We ran r²SCAN+rVV10 on the band of the Si-O stretch of OH bonded to Si (mixed with the symmetric N-C stretch of CH3 bonded to N; the higher in wavenumber of 2 such; 2 modes per cell) at the reacting site after the step O-H* + Mo(NMe2)4 → O-Mo(NMe2)3* + HNMe2 on α-cristobalite SiO2(101) with a single-silanol density of 4.9 nm⁻² (cell area 1.6 nm²) (remark: the product may have lower forms) and found that its d_avg of the bonds involved in the stretching mode is 1.615 Å, its bond-parallel Cartesian force constant k∥ between the two bonded atoms is 27.1 eV/Å² and its band composition (share of the assigned motion) is 42 %.
We ran rev-vdW-DF2 on the band of the antisymmetric Si-C stretch of C bonded to four Si (mixed with the Si-Cl stretch of Cl bonded to Si; the lower in wavenumber of 2 such; one mode per cell) at the reacting site after the step SiH2Cl2(g) → SiH2Cl* + Cl* (at the two atoms of one dimer (bare Si and bare C)) on (2×1) Si(001) with H termination everywhere else (cell area 2.4 nm²) (remark: the product may have lower forms) and found that its d_avg of the bonds involved in the stretching mode is 1.994 Å.